DFT results

When NaLiS2 (sodium lithium sulfide) in P6_3/mmc, No. 194 is calculated with DFT (PBE), the orientationally averaged effective hole mass (harmonic average) is 0.749 m_0.
We ran DFT (r2SCAN) on the K-Sr-Bi compound K5Sr2Bi3 in I4/mmm, No. 139 (remark: doubtful) and found that its orientationally averaged effective hole mass (harmonic average) is 0.452 m_0.